Calculations on interstitial Si (Si_i) in indium phosphide (at the energy minimum of the migration path) with HSE06 (remark: a rival form or path lies close; the same calculation in r2SCAN missed its lab check) yield an isotropic principal value of the elastic dipole (positive if it expands the crystal) (charge +2, Fermi level at the valence band top) of 9.2 eV.
With RPBE, we obtain for a substitutional Li atom (Li_Au) in gold (remark: the same calculation in PBEsol missed its lab check) an isotropic principal value of the elastic dipole (positive if it expands the crystal) of -2.8 eV.
Calculations on a substitutional As atom (As_C) in carbon (Fd-3m, no. 227) (global-minimum configuration found for each charge state) with DD-r²SCAN yield an isotropic principal value of the elastic dipole (positive if it expands the crystal) (charge +1, Fermi level at the valence band top) of 32.0 eV.
Calculations on a substitutional Be atom (Be_Cu) in copper with RPBE (remark: the same calculation in PBEsol missed its lab check) yield an isotropic principal value of the elastic dipole (positive if it expands the crystal) of -2.8 eV.
Calculations on Sb replacing Ni (Sb_Ni) in CaF2-type nickel disilicide with r2SCAN (remark: not checked against measurements) yield an isotropic principal value of the elastic dipole (positive if it expands the crystal) of 28.9 eV.
Calculations on vanadium replacing Ti in titanium nitride with PBEsol (remark: not checked against measurements) yield an isotropic principal value of the elastic dipole (positive if it expands the crystal) of -3.2 eV.
With RPBE, we obtain for a substitutional Y atom (Y_Al) in aluminum (remark: the same calculation in PBEsol missed its lab check) an isotropic principal value of the elastic dipole (positive if it expands the crystal) of 8.5 eV.
Calculations on interstitial F in diamond cubic Si (Fd-3m) (in the lowest form on its migration path) with PBEsol (remark: the same calculation in r2SCAN missed its lab check) yield an isotropic principal value of the elastic dipole (positive if it expands the crystal) (charge -1, Fermi level at the valence band top) of 3.1 eV.
With PBEsol, we obtain for a substitutional P atom (P_Ni) in nickel (remark: the same calculation in RPBE missed its lab check) an isotropic principal value of the elastic dipole (positive if it expands the crystal) of -1.3 eV.
Calculations on interstitial Na (Na_i) in germanium (at the energy minimum of the migration path) with PBEsol (remark: the same calculation in r2SCAN missed its lab check) yield an isotropic principal value of the elastic dipole (positive if it expands the crystal) (charge +1, Fermi level at the valence band top) of 7.6 eV.
With HSE06, we obtain for Mn replacing Si (Mn_Si) in zinc-blende Si0.5Ge0.5 (ordered alloy, lowest-energy configuration for each charge state) (remark: not checked against measurements) an isotropic principal value of the elastic dipole (positive if it expands the crystal) (charge -2, Fermi level at the valence band top) of 4.7 eV.
With RPBE, we obtain for Zn on Ir's site in fcc Ir (Fm-3m) (remark: the same calculation in PBEsol missed its lab check) an isotropic principal value of the elastic dipole (positive if it expands the crystal) of -0.5 eV.